DFT results

CuGaCl4 (No. 65), at 4 GPa by DFT (PBEsol) => lattice constant a 7.740 Å, b lattice parameter 8.279 Å, unit-cell parameter c 3.509 Å, D_calc 4.063 g/cc, average nearest-neighbour interatomic distance 2.345 Å, shortest bond length from Cu to its first coordination sphere 2.351 Å
FePd (No. 166) by MACE-MPA-0 (machine-learned potential) => formation energy per atom 0.0 eV atom⁻¹